Computed values

1. adsorbate layer of CH₃ on Mo₅Si₃(110) with Si termination, supercell area of 1.01 nm²: rev-vdW-DF2 (remark: not checked against measurements; a forced packing, past saturation) mean adsorption energy per adsorbate (negative if bound) (11.9 per nm²) -1.60 eV
2. an adlayer of tmeda on Ni-terminated δ-Ni2Si(100) (axes b < a < c), 1.05 nm² cell, tmeda: tetramethylethylenediamine: optB88-vdW//rev-vdW-DF2 (remark: not checked against measurements) mean adsorption energy per adsorbate (negative if bound) (1.0 per nm²) -2.56 eV, mean adsorption energy per adsorbate (negative if bound) (1.9 per nm²) -1.90 eV, mean adsorption energy per adsorbate (negative if bound) (2.9 per nm²) -1.38 eV
3. NH₃* on Cu(111), supercell area of 0.9 nm²: r2SCAN+rVV10//rev-vdW-DF2 (remark: at best metastable in rev-vdW-DF2) mean adsorption energy per adsorbate (negative if bound) (5.5 per nm²) -0.48 eV
4. CO* on Rh(211), supercell area of 1.07 nm²: rev-vdW-DF2 (remark: at best metastable in rev-vdW-DF2; a forced packing, past saturation; may be far too high, as forms that rebuild the surface were set aside) mean adsorption energy per adsorbate (negative if bound) (17.8 per nm²) -1.03 eV
5. layer of NO adsorbed on the silicon/titanium-terminated (131) face of TiSi₂ in the C54 structure (indexed with a < b < c), supercell area of 1.11 nm²: rev-vdW-DF2 (remark: not checked against measurements) mean adsorption energy per adsorbate (negative if bound) (0.9 per nm²) -3.75 eV, mean adsorption energy per adsorbate (negative if bound) (3.6 per nm²) -3.35 eV, mean adsorption energy per adsorbate (negative if bound) (5.4 per nm²) -2.98 eV, mean adsorption energy per adsorbate (negative if bound) (10.9 per nm²) -2.25 eV
6. an adlayer of cod on Al/Ir-terminated IrAl(110), 1.79 nm² cell, cod: 1,5-cyclooctadiene: r2SCAN+rVV10//rev-vdW-DF2 (remark: not checked against measurements; a forced packing, past saturation) mean adsorption energy per adsorbate (negative if bound) (3.9 per nm²) -0.92 eV, mean adsorption energy per adsorbate (negative if bound) (4.5 per nm²) 0.09 eV
7. Ir(111) surface with adsorbed 1,3-cyclohexadiene, 1.61 nm² cell, chd: 1,3-cyclohexadiene: rev-vdW-DF2 (remark: not checked against measurements; a forced packing, past saturation) mean adsorption energy per adsorbate (negative if bound) (3.1 per nm²) -1.69 eV, mean adsorption energy per adsorbate (negative if bound) (5.0 per nm²) -0.39 eV
8. NiAl(110) slab with Al/Ni termination and a PF₃ adsorbate layer, supercell area of 0.94 nm²: optB88-vdW//rev-vdW-DF2 (remark: not checked against measurements; the surface itself rearranges; a forced packing, past saturation) mean adsorption energy per adsorbate (negative if bound) (6.4 per nm²) -0.48 eV
9. layer of PF₃ adsorbed on the molybdenum/silicon-terminated (110) face of tetragonal-phase MoSi₂, supercell area of 1.25 nm²: r2SCAN+rVV10//rev-vdW-DF2 (remark: not checked against measurements) mean adsorption energy per adsorbate (negative if bound) (0.8 per nm²) -2.00 eV, mean adsorption energy per adsorbate (negative if bound) (1.6 per nm²) -2.04 eV, mean adsorption energy per adsorbate (negative if bound) (2.4 per nm²) -2.06 eV, mean adsorption energy per adsorbate (negative if bound) (3.2 per nm²) -2.07 eV, mean adsorption energy per adsorbate (negative if bound) (4.0 per nm²) -2.07 eV, mean adsorption energy per adsorbate (negative if bound) (4.8 per nm²) -2.10 eV
10. PF₃* on Ru(0001), supercell area of 1.02 nm²: RPBE//rev-vdW-DF2 mean adsorption energy per adsorbate (negative if bound) (1.0 per nm²) -1.21 eV, mean adsorption energy per adsorbate (negative if bound) (2.0 per nm²) -1.19 eV, mean adsorption energy per adsorbate (negative if bound) (2.9 per nm²) -1.18 eV, mean adsorption energy per adsorbate (negative if bound) (3.9 per nm²) -1.15 eV, mean adsorption energy per adsorbate (negative if bound) (4.9 per nm²) -0.84 eV, mean adsorption energy per adsorbate (negative if bound) (5.9 per nm²) -0.47 eV
11. NH₃ overlayer on ScSi(010) (mixed Sc/Si termination, c < a < b), supercell area of 1.16 nm²: optB88-vdW//rev-vdW-DF2 (remark: not checked against measurements; at best metastable in rev-vdW-DF2; the program warned about an electronic state) mean adsorption energy per adsorbate (negative if bound) (8.6 per nm²) -0.75 eV
12. Al₃Sc(111) slab with Al/Sc termination and a CH₃ adsorbate layer, supercell area of 1.16 nm²: rev-vdW-DF2 (remark: not checked against measurements) mean adsorption energy per adsorbate (negative if bound) (0.9 per nm²) -2.17 eV, mean adsorption energy per adsorbate (negative if bound) (3.4 per nm²) -2.19 eV, mean adsorption energy per adsorbate (negative if bound) (5.2 per nm²) -2.11 eV, mean adsorption energy per adsorbate (negative if bound) (6.9 per nm²) -2.06 eV, mean adsorption energy per adsorbate (negative if bound) (8.6 per nm²) -1.95 eV, mean adsorption energy per adsorbate (negative if bound) (10.3 per nm²) -1.88 eV
13. NiSi(111) slab with Ni/Si termination and a NH₃ adsorbate layer, supercell area of 1.16 nm²: r2SCAN+rVV10//rev-vdW-DF2 (remark: not checked against measurements; at best metastable in rev-vdW-DF2) mean adsorption energy per adsorbate (negative if bound) (3.5 per nm²) -0.91 eV, mean adsorption energy per adsorbate (negative if bound) (4.3 per nm²) -0.73 eV, mean adsorption energy per adsorbate (negative if bound) (5.2 per nm²) -0.55 eV
14. adlayer of dmbd on Al-terminated RuAl(100), 1.07 nm² cell, dmbd: 2,3-dimethylbutadiene: optB88-vdW//rev-vdW-DF2 (remark: not checked against measurements; a forced packing, past saturation) mean adsorption energy per adsorbate (negative if bound) (3.7 per nm²) -1.11 eV, mean adsorption energy per adsorbate (negative if bound) (4.7 per nm²) -0.62 eV
15. N(CH₃)₃* on Co(0001), supercell area of 0.85 nm²: r2SCAN+rVV10//rev-vdW-DF2 (remark: not checked against measurements) mean adsorption energy per adsorbate (negative if bound) (1.2 per nm²) -1.21 eV, mean adsorption energy per adsorbate (negative if bound) (2.4 per nm²) -0.97 eV
16. an adlayer of CH3 on Al-terminated Al3Ti(110), 1.4 nm² cell: optB88-vdW//rev-vdW-DF2 (remark: not checked against measurements; at best metastable in rev-vdW-DF2) mean adsorption energy per adsorbate (negative if bound) (7.1 per nm²) -1.92 eV, mean adsorption energy per adsorbate (negative if bound) (8.6 per nm²) -1.85 eV, mean adsorption energy per adsorbate (negative if bound) (10.0 per nm²) -1.76 eV
17. adlayer of vtms on Al-terminated θ-CuAl2(001), 1.83 nm² cell, vtms: vinyltrimethylsilane, SiC5H12: rev-vdW-DF2 (remark: not checked against measurements; the surface itself rearranges; a forced packing, past saturation) mean adsorption energy per adsorbate (negative if bound) (3.3 per nm²) -1.13 eV, mean adsorption energy per adsorbate (negative if bound) (3.8 per nm²) -0.74 eV, mean adsorption energy per adsorbate (negative if bound) (4.4 per nm²) -0.03 eV
18. overlayer of NH₃ species on the ZrSi₂(021) slab terminated by Si atoms (bulk axes c < a < b), supercell area of 0.92 nm²: r2SCAN+rVV10//rev-vdW-DF2 (remark: not checked against measurements) mean adsorption energy per adsorbate (negative if bound) (1.1 per nm²) -1.02 eV, mean adsorption energy per adsorbate (negative if bound) (2.2 per nm²) -0.92 eV, mean adsorption energy per adsorbate (negative if bound) (3.3 per nm²) -0.82 eV, mean adsorption energy per adsorbate (negative if bound) (4.4 per nm²) -0.74 eV, mean adsorption energy per adsorbate (negative if bound) (5.5 per nm²) -0.64 eV, mean adsorption energy per adsorbate (negative if bound) (6.6 per nm²) -0.56 eV
19. an adlayer of AlF on Mo(111), 1.2 nm² cell: optB88-vdW//rev-vdW-DF2 (remark: not checked against measurements) mean adsorption energy per adsorbate (negative if bound) (13.3 per nm²) -2.77 eV
20. adlayer of NO on Si-terminated PtSi(011) (axes b < a < c), supercell area of 1.58 nm²: r2SCAN+rVV10//rev-vdW-DF2 (remark: not checked against measurements; the surface itself rearranges) mean adsorption energy per adsorbate (negative if bound) (5.7 per nm²) -1.47 eV, mean adsorption energy per adsorbate (negative if bound) (6.3 per nm²) -1.40 eV
21. an adlayer of PF3 on Si-terminated Mo3Si(110), 1.35 nm² cell: optB88-vdW//rev-vdW-DF2 (remark: not checked against measurements) mean adsorption energy per adsorbate (negative if bound) (5.2 per nm²) -1.22 eV, mean adsorption energy per adsorbate (negative if bound) (5.9 per nm²) -1.15 eV
22. CoSi(100) slab with Co/Si termination and a NO adsorbate layer, supercell area of 1.17 nm²: rev-vdW-DF2 (remark: not checked against measurements; the surface itself rearranges) mean adsorption energy per adsorbate (negative if bound) (10.2 per nm²) -1.79 eV
23. adlayer of chd on Ru/Si-terminated CsCl-type RuSi(110), 1.7 nm² cell, chd: 1,3-cyclohexadiene: RPBE//rev-vdW-DF2 (remark: not checked against measurements) mean adsorption energy per adsorbate (negative if bound) (0.6 per nm²) -0.03 eV, mean adsorption energy per adsorbate (negative if bound) (1.2 per nm²) 0.05 eV, mean adsorption energy per adsorbate (negative if bound) (1.8 per nm²) 0.24 eV, mean adsorption energy per adsorbate (negative if bound) (2.4 per nm²) 0.41 eV
24. an adlayer of AlF on Al-terminated Al3Ta(110), 1.4 nm² cell: optB88-vdW//rev-vdW-DF2 (remark: not checked against measurements; at best metastable in rev-vdW-DF2; lies above a mixture of thinner and denser layers in rev-vdW-DF2) mean adsorption energy per adsorbate (negative if bound) (6.5 per nm²) -1.73 eV